Computed values

trigonal InGa5N6 (P3m1, No. 156), neutral nitrogen vacancy defect (VN) (site 1 of 6), 36-atom host supercell | PBE | average nearest-neighbor outward relaxation at the defect site -0.014 Å | maximum host-atom displacement 0.108 Å
Cs2CaZnBr6 (Fm-3m), (110) surface, 11.8 Å film | PBE | mean nearest-neighbour distance 2.833 Å | slab thickness d between the centres of the outermost atoms 12.57 Å | shortest interatomic distance 2.272 Å
tetragonal Hf4SnGeSi2O16 (P-4m2, No. 115) | r2SCAN | electron effective mass m* 0.72 m0
RbPbI3 (Pnma), (010) surface, 9.5 Å film | PBEsol | E_surf 0.2 J/m²
MgP2SnS6 (C2) | r²SCAN+rVV10 | mean layer spacing 6.549 Å
trigonal Mo2S3Te (P3m1, No. 156) | rev-vdW-DF2 | unit-cell edge length a 3.258 Å | unit cell dimension c 25.46 Å
rhombohedral ZrNI (R-3m, No. 166), 2D form, 2L | r²SCAN+rVV10 | electron affinity χ 4.4 eV
(001)-oriented cotunnite-type BaCl2 surface, 9.4 Å slab | PBEsol | electron affinity χ 1.6 eV